r²SCAN run on orthorhombic Ni5Mg2B4 (Fmmm, No. 69) finished: compression modulus = 166 GPa
r²SCAN+rVV10 run on KAuO2 (Pmmm) finished: compression modulus = 62 GPa
r²SCAN run on orthorhombic VHgNaO4 (Cmcm, No. 63) finished: compression modulus = 59 GPa
r²SCAN run on orthorhombic Co5FeScP4 (Amm2, No. 38) finished: compression modulus = 216 GPa
r²SCAN run on orthorhombic Ga2Au4MgSc2 (Amm2, No. 38) finished: compression modulus = 103 GPa
r²SCAN run on trigonal Mg2EuAs2 (P-3m1, No. 164) finished: compression modulus = 53 GPa
r²SCAN run on tetragonal VBO4 (I4_1/amd, No. 141) finished: compression modulus = 280 GPa
r²SCAN run on B2 RuSi finished: compression modulus = 281 GPa
r²SCAN run on orthorhombic Ni3W (Pmmn, No. 59) finished: compression modulus = 273 GPa
GGA-PBE run on cubic AlCoF6 (Fm-3m, No. 225), nonmagnetic calculation finished: compression modulus = 120 GPa
GGA-PBE run on orthorhombic NbPS (Immm, No. 71) finished: compression modulus = 139 GPa
r²SCAN run on cubic Ga2RuNi (Fm-3m, No. 225) finished: compression modulus = 201 GPa
r²SCAN run on tetragonal Sc2Ba2O5 (P4/mmm, No. 123) finished: compression modulus = 116 GPa
r²SCAN run on tetragonal Th2Si (I4/mcm, No. 140) finished: compression modulus = 82 GPa
GGA-PBE run on TmPt2B (P6222) finished: compression modulus = 167 GPa
GGA-PBE run on monoclinic Sn2Ni2Tb (P2_1/m, No. 11) finished: compression modulus = 98 GPa
r²SCAN+rVV10 run on hexagonal Bi5TiDy3 (P6_3/mcm, No. 193) finished: compression modulus = 68 GPa
r²SCAN run on orthorhombic Ta2MgS4 (Pmma, No. 51) finished: compression modulus = 100 GPa
r²SCAN+rVV10 run on Rb3Ag3Bi2 (R-3m) finished: compression modulus = 20 GPa
r²SCAN run on rhombohedral CuLa2Br (R-3m, No. 166), nonmagnetic calculation finished: compression modulus = 42 GPa
r²SCAN run on trigonal K2GeF6 finished: compression modulus = 34 GPa
GGA-PBE run on hexagonal Gd3Si5B (P-62m, No. 189) finished: compression modulus = 94 GPa
r²SCAN run on hexagonal Ni6Ge2Si (P-62m, No. 189) finished: compression modulus = 186 GPa
r²SCAN run on orthorhombic BeNi2Re2Si (Cmcm, No. 63) finished: compression modulus = 304 GPa